DFT results

Formula  Space group  Case  Method  Result
Ta1 Te4 W1  -  nanosheet  DFT (PBE)  WF 4.9 eV
H2HfMoO6  R-3  -  DFT (PBE)  average volume per atom 9 Å³/atom